Simulation summary

monoclinic HfO2 in P21/c, Al on Hf's site next to N on O's site, charge +3, spin 1/2, on the O site with 3 Hf at a mean 2.08 Å, about C1 symmetry, nucleus: O with 1 Al at 1.85 Å and 3 Hf at 2.19 to 2.26 Å, 2.61 Å from the atom with the most spin by r²SCAN on HSE06 geometries (remark: in a test radical the isotropic part was over 25% off the all-electron value) -> isotropic ¹⁷O hyperfine coupling a -2.85 MHz, axial ¹⁷O hyperfine coupling b (A∥ = a + 2b) -2.48 MHz
OH-terminated amorphous SiO$_2$ (4.1 OH nm⁻²), reaction O-H* + MoCl5 → O-MoCl4* + HCl at a full inhibitor layer of benzotriazole (bound by benzotriazole + OH* → C6H4N3* + H2O; 2.1 per nm²), less one molecule per cell,, 1.45 nm² supercell by optB88-vdW//r²SCAN+rVV10 (remark: not checked against measurements; one patch of a glass that a learned potential made; the reference layer relaxed to a lower form; the slab has a lower form) -> transition-state energy (relative to the separated reactants) -0.30 eV, activation barrier (from the adsorbed state) 0.79 eV, shift of the transition-state energy by the inhibitor (inhibited less uninhibited surface, each at its best site) 0.33 eV, reaction energy (from the separated reactants to the adsorbed products) -0.39 eV, reaction energy (from the separated reactants to the separated products) -0.09 eV